Q: What does GGA-PBE give for L10 titanium monoaluminide (under biaxial strain of -1.5% in the (001) plane)?
A: The D(E) averaged from about 0.2 eV below to about 0.2 eV above EF is 0.914 states/eV per atom and the Fermi-surface average of vF is 3.704 10⁵ m/s.

Task: estimate the SCAN result for KMgH3 (Pm-3m) (remark: without LO-TO splitting).
Answer: top zone-centre optical mode 1173 cm⁻¹

Task: estimate the LDA result for ordered Ga0.5Al0.5Sb (P-4m2).
Answer: harmonic average of the effective mass of holes over crystal directions 0.079 m_0

Task: estimate the GGA-PBEsol result for rock-salt LaP (Fm-3m) (remark: without LO-TO splitting).
Answer: top zone-centre optical mode 169 cm⁻¹

Q: What does GGA-PBE give for fcc gold?
A: The K0 is 140 GPa.
In experiments on it, the bulk modulus is 165 GPa (typical value).

Task: estimate the PBE0@PBE result for diamond cubic elemental silicon (Fd-3m) (at p = 8 GPa).
Answer: calculated band gap 1.61 eV
Measurements on Si (Fd-3m) at ambient pressure find a band gap of 1.11 eV (300 K).

Q: What does HSE06@PBE give for lutetium yttrium oxide (LuYO3) (P3m1)?
A: The calculated band gap is 6.12 eV.

Q: What does GW (G0W0 from PBE) give for sodium iodide (NaI) (Fm-3m) (at p = 1 GPa)?
A: The calculated lowest direct band-gap energy E_dir is 5.760 eV.
Experiment gives NaI (rock salt, Fm-3m) at ambient pressure a band gap of 5.9 eV (mostly low-temperature values).